Computed values

| Crystal | Symmetry | System | Theory | DOS near E_F (about ±0.2 eV) [states/eV per atom] | Strain-induced change in total energy [meV per atom] | Uniaxial stress (+ tensile, − compressive) [GPa] |
|---|---|---|---|---|---|---|
| Ti3IrSi4 | Pm | -0.75% uniaxial strain along [100] | DFT-LDA | 0.568 | 0.647 | -1.794 |